Computed values

| compound | symmetry | system | theory | cleavage energy [J/m2] |
|---|---|---|---|---|
| ZnTiO2Cl2 | Pmm2 | sheet, 2 layers | MACE-MPA-0+D3(BJ) (machine-learned potential) | 0.19 |
| orthorhombic molybdenum(VI) oxide | - | ultrathin sheet, 2 layers thick | rev-vdW-DF2 | 0.28 |
| rhombohedral Hg3B2O6 | R-3c, rhombohedral | ultrathin sheet, 1 layer thick | LDA | 0.82 |
| 1T-platinum diselenide | P-3m1, trigonal | ultrathin sheet, 2 layers thick | optB88-vdW | 0.45 |
| tetragonal SnGeS4 | I41/a, tetragonal | ultrathin sheet, 1 layer thick | PBE+D3(BJ) | 0.31 |
| graphite (carbon) | P63/mmc, hexagonal | ultrathin sheet, 4 layers thick | rev-vdW-DF2 | 0.39 |
| berndtite (tin disulfide) | P-3m1, trigonal | ultrathin sheet, 2 layers thick | LDA | 0.17 |
| BiTeCl | P63mc | sheet, 4 layers | PBE+D3(BJ) | 0.42 |